According to DFT-PBEsol, the Al vacancy on the Al-terminated (001) surface of D0_22 Al<sub>3</sub>V (bulk-terminated, minimum-surface-energy termination) (remark: not checked against measurements; this ideal face wouldn't be stable in equilibrium) has an E<sub>f</sub>,eff (300 °C, stoichiometric bulk reference) of -0.16 eV.
According to RPBE, an Al monovacancy in purple gold (AuAl<sub>2</sub>) (#225) (remark: the same calculation in r2SCAN missed its lab check on diffusion in compounds) has an effective defect formation energy in the stoichiometric compound at 300 °C of 1.20 eV.